DFT results

As<sub>2</sub>HfNi, slab cut parallel to the (001) plane, about 13 Å thick (on the ordered crystal's own axes), with Bi for the outermost As by HSE06 => electron work function 4.15 eV
BaBi<sub>3</sub>(311) surface [Pm-3m], 6.1 Å film by HSE12s => electron work function 3.45 eV
C<sub>2</sub>PSnTa<sub>4</sub>(11-20) surface [P-6m2], 4.9 Å film by r2SCAN+SOC => electron work function 3.91 eV
AlW<sub>2</sub>(11-20) surface [P-3m1], 11.1 Å film by PBEsol => electron work function 4.91 eV
cerium fluorosulfide(100) surface [P4/nmm], 13.6 Å film by MS-PBEl => electron work function 3.78 eV
HfSe<sub>8</sub>Ti<sub>2</sub>V [P2/m], 2D slab, 2 layers by BEEF-vdW => electron work function 5.73 eV
Nb5W3 [P4/mmm], (110) surface, 11.4 Å film by r2SCAN => electron work function 4.62 eV
TaCo2Ni, (100) film, about 9 Å thick by HSE06 (remark: doubtful) => electron work function 4.19 eV